First-principles data

- Cu$_6$SnWSe$_4$S$_4$ [#44]: r2SCAN meta-GGA mean distance from S to its 4 nearest neighbours 2.316 Å
- LiHg2TlSeS3 [Cm]: r2SCAN meta-GGA mean distance from S to its 4 nearest neighbours 2.533 Å, mean distance from Se to its 4 nearest neighbours 2.636 Å
- Ag$_2$ZnSiSeS$_3$ [#1]: r2SCAN meta-GGA mean distance from S to its 4 nearest neighbours 2.401 Å
- Ag2ZnSiS4 [Pc]: DFT (PBEsol) mean distance from S to its 4 nearest neighbours 2.369 Å
- Li$_3$SbSeS$_3$ [#8]: HSE06 hybrid DFT mean distance from S to its 4 nearest neighbours 2.423 Å, mean distance from Se to its 4 nearest neighbours 2.542 Å
- Co2P2SeS [P21]: r2SCAN meta-GGA mean distance from S to its 4 nearest neighbours 2.278 Å, mean distance from Se to its 4 nearest neighbours 2.330 Å
- Cu$_2$CdGeSe$_2$S$_2$ [#1]: r2SCAN meta-GGA mean distance from S to its 4 nearest neighbours 2.347 Å
- Mg$_2$CdZnS$_4$ [#8]: r2SCAN meta-GGA mean distance from S to its 4 nearest neighbours 2.448 Å